According to ωB97X-D3(BJ), the GeH$_2$Cl$_2$ + AlH$_3$ → GeH$_3$Cl + AlH$_2$Cl TS (ligand exchange, gas phase) (singlet path) has a Ge-Cl distance (breaking bond) of 2.50 Å, a Ge-Cl Mayer bond order (breaking bond) of 0.46, a Al-H distance (breaking bond) of 1.71 Å, a Al-H Mayer bond order (breaking bond) of 0.42, a Ge-H distance (forming bond) of 1.74 Å and a Ge-H Mayer bond order (forming bond) of 0.48.